Computed values

Within HSE06 hybrid DFT, KCd2InSe4 [I-42m] (+3% biaxial strain in the (001) plane, other dimensions held) (remark: doubtful: it relaxed to a cell whose proportions differ from the given one's by over 8%) is found to have a calculated minimum direct band gap of 1.428 eV, a strain energy of 15.50 meV per atom and an average in-plane stress (tensile positive) of 2.433 GPa.
Within HSE06 hybrid DFT, Sb2SnTe4 [R-3m] (under biaxial strain of +2.4% in the (0001) plane) is found to have a calculated minimum direct band gap of 0.422 eV.
Within GLLB-SC, Cd2SSe [P-4m2] (under biaxial strain of +3% in the (110) plane) is found to have a calculated minimum direct band gap of 1.532 eV.
As2Ga3N [I-4m2] (+1.5% (001) biaxial strain, out-of-plane dimension fixed) was studied in HSE06 hybrid DFT, where its calculated minimum direct band gap equals 0.255 eV.